[r²SCAN] tetragonal Ni9GeAs2 [P4/mmm]: bare Drude plasma energy = 3.16 eV, lowest bare plasma energy over all polarisations = 2.73 eV, lowest-energy plasmon = 18.54 eV, −ε′/ε″ (633 nm) = 0.59, total solar absorptance of an opaque surface = 37 %, light transmittance τ_v of a 10 nm layer = 22 %
[r²SCAN] tetragonal Mg2Y3La [P4/mmm]: bare Drude plasma energy = 3.00 eV, lowest bare plasma energy over all polarisations = 2.41 eV, lowest-energy plasmon = 11.27 eV, −ε′/ε″ (633 nm) = 0.20, total solar absorptance of an opaque surface = 39 %, light transmittance τ_v of a 10 nm layer = 25 %
[r²SCAN] orthorhombic Sn2RhMg4 [Cmmm]: bare Drude plasma energy = 4.65 eV, lowest bare plasma energy over all polarisations = 3.52 eV, lowest-energy plasmon = 13.70 eV, −ε′/ε″ (633 nm) = 0.05, total solar absorptance of an opaque surface = 44 %, light transmittance τ_v of a 10 nm layer = 27 %
[r²SCAN] rhombohedral Al2Au4Hf [R-3m]: bare Drude plasma energy = 5.49 eV, lowest bare plasma energy over all polarisations = 4.93 eV, lowest-energy plasmon = 12.44 eV, −ε′/ε″ (633 nm) = 0.73, total solar absorptance of an opaque surface = 32 %, light transmittance τ_v of a 10 nm layer = 34 %
[r²SCAN] LaMg5In7 [Imm2]: bare Drude plasma energy = 4.71 eV, lowest bare plasma energy over all polarisations = 4.46 eV, lowest-energy plasmon = 11.37 eV, −ε′/ε″ (633 nm) = 0.69, total solar absorptance of an opaque surface = 24 %, light transmittance τ_v of a 10 nm layer = 14 %
[r²SCAN] tetragonal RuCrTa6 [I4/mmm]: bare Drude plasma energy = 5.75 eV, lowest bare plasma energy over all polarisations = 4.37 eV, lowest-energy plasmon = 22.70 eV, −ε′/ε″ (633 nm) = 0.01, total solar absorptance of an opaque surface = 37 %, light transmittance τ_v of a 10 nm layer = 19 %
[r²SCAN] tetragonal Zn2PtBaGe [I4mm]: bare Drude plasma energy = 4.36 eV, lowest bare plasma energy over all polarisations = 4.03 eV, lowest-energy plasmon = 11.70 eV, total solar absorptance of an opaque surface = 42 %, light transmittance τ_v of a 10 nm layer = 20 %, width of the energy range where the principal components of Re ε differ in sign = 0.00 eV
[r²SCAN] Ti5Co4Ga [P4/mmm]: bare Drude plasma energy = 2.80 eV, lowest bare plasma energy over all polarisations = 1.87 eV, lowest-energy plasmon = 15.72 eV, total solar absorptance of an opaque surface = 48 %, light transmittance τ_v of a 10 nm layer = 20 %, width of the energy range where the principal components of Re ε differ in sign = 0.00 eV
[r²SCAN] BaCaZn [I4mm]: bare Drude plasma energy = 3.26 eV, lowest bare plasma energy over all polarisations = 2.88 eV, lowest-energy plasmon = 8.23 eV, −ε′/ε″ (633 nm) = 0.62, total solar absorptance of an opaque surface = 38 %, light transmittance τ_v of a 10 nm layer = 44 %
[r²SCAN] orthorhombic Cu2Ni3La [Cmmm]: bare Drude plasma energy = 3.86 eV, lowest bare plasma energy over all polarisations = 3.48 eV, lowest-energy plasmon = 22.96 eV, −ε′/ε″ (633 nm) = 0.33, total solar absorptance of an opaque surface = 37 %, light transmittance τ_v of a 10 nm layer = 22 %
[r2SCAN+rVV10] rhombohedral La8SbAs3Te4 [R-3m]: bare Drude plasma energy = 3.19 eV, lowest bare plasma energy over all polarisations = 2.89 eV, lowest-energy plasmon = 1.35 eV, energy width of the transparent range above the plasmon = 0.30 eV, total solar absorptance of an opaque surface = 63 %, light transmittance τ_v of a 10 nm layer = 57 %
[r²SCAN] monoclinic InPt2Sr8 [C2/m]: bare Drude plasma energy = 2.12 eV, lowest bare plasma energy over all polarisations = 1.93 eV, lowest-energy plasmon = 8.76 eV, −ε′/ε″ (633 nm) = 0.59, total solar absorptance of an opaque surface = 44 %, light transmittance τ_v of a 10 nm layer = 46 %
[r²SCAN] CsCl-type InY: bare Drude plasma energy = 3.77 eV, lowest-energy plasmon = 12.48 eV, −ε′/ε″ (633 nm) = 0.15, total solar absorptance of an opaque surface = 39 %, light transmittance τ_v of a 10 nm layer = 18 %, mean interband ε″ (800–2500 nm) = 30
[r²SCAN] triclinic SnZn3 [P-1]: bare Drude plasma energy = 6.97 eV, lowest bare plasma energy over all polarisations = 5.62 eV, lowest-energy plasmon = 12.59 eV, −ε′/ε″ (633 nm) = 0.82, total solar absorptance of an opaque surface = 21 %, light transmittance τ_v of a 10 nm layer = 10 %
[r²SCAN] trigonal Ga2Au2AgCa [P-3m1]: bare Drude plasma energy = 6.44 eV, lowest bare plasma energy over all polarisations = 5.14 eV, lowest-energy plasmon = 11.70 eV, −ε′/ε″ (633 nm) = 0.51, total solar absorptance of an opaque surface = 31 %, light transmittance τ_v of a 10 nm layer = 28 %
[r²SCAN] orthorhombic Zn3Pt4Y2 [Cmce]: bare Drude plasma energy = 2.86 eV, lowest bare plasma energy over all polarisations = 2.36 eV, lowest-energy plasmon = 13.09 eV, −ε′/ε″ (633 nm) = 0.01, total solar absorptance of an opaque surface = 40 %, light transmittance τ_v of a 10 nm layer = 25 %
[r²SCAN] orthorhombic Rh5GeB2 [Immm]: bare Drude plasma energy = 3.47 eV, lowest bare plasma energy over all polarisations = 2.85 eV, lowest-energy plasmon = 23.64 eV, −ε′/ε″ (633 nm) = 0.16, total solar absorptance of an opaque surface = 38 %, light transmittance τ_v of a 10 nm layer = 18 %
[r²SCAN] hexagonal PdLaGe [P-6m2]: bare Drude plasma energy = 2.67 eV, lowest bare plasma energy over all polarisations = 1.61 eV, lowest-energy plasmon = 13.36 eV, −ε′/ε″ (633 nm) = 0.09, total solar absorptance of an opaque surface = 49 %, light transmittance τ_v of a 10 nm layer = 42 %
[r2SCAN+rVV10] Bi2In2Te5 [P-3m1]: bare Drude plasma energy = 3.19 eV, lowest bare plasma energy over all polarisations = 2.77 eV, lowest-energy plasmon = 15.44 eV, total solar absorptance of an opaque surface = 39 %, light transmittance τ_v of a 10 nm layer = 14 %, width of the energy range where the principal components of Re ε differ in sign = 0.00 eV
[r²SCAN] orthorhombic PtRhRuMo [Pmmm]: bare Drude plasma energy = 6.11 eV, lowest bare plasma energy over all polarisations = 6.04 eV, lowest-energy plasmon = 9.52 eV, −ε′/ε″ (633 nm) = 0.15, total solar absorptance of an opaque surface = 28 %, light transmittance τ_v of a 10 nm layer = 8 %
[r²SCAN] monoclinic Zn5Pt2Ba5 [C2/m]: bare Drude plasma energy = 2.76 eV, lowest bare plasma energy over all polarisations = 2.48 eV, lowest-energy plasmon = 7.24 eV, −ε′/ε″ (633 nm) = 0.62, total solar absorptance of an opaque surface = 42 %, light transmittance τ_v of a 10 nm layer = 44 %
[r²SCAN] orthorhombic AlTi2B2 [Cmmm]: bare Drude plasma energy = 3.46 eV, lowest bare plasma energy over all polarisations = 2.73 eV, lowest-energy plasmon = 20.40 eV, total solar absorptance of an opaque surface = 48 %, light transmittance τ_v of a 10 nm layer = 27 %, width of the energy range where the principal components of Re ε differ in sign = 0.00 eV
[r²SCAN] monoclinic CuPdCa4 [C2/c]: bare Drude plasma energy = 3.05 eV, lowest bare plasma energy over all polarisations = 2.64 eV, lowest-energy plasmon = 9.69 eV, −ε′/ε″ (633 nm) = 1.5, total solar absorptance of an opaque surface = 31 %, light transmittance τ_v of a 10 nm layer = 55 %
[r²SCAN] MgZn4Sn [F-43m]: bare Drude plasma energy = 8.53 eV, lowest-energy plasmon = 12.67 eV, −ε′/ε″ (633 nm) = 2.6, total solar absorptance of an opaque surface = 11 %, light transmittance τ_v of a 10 nm layer = 12 %, mean interband ε″ (800–2500 nm) = 97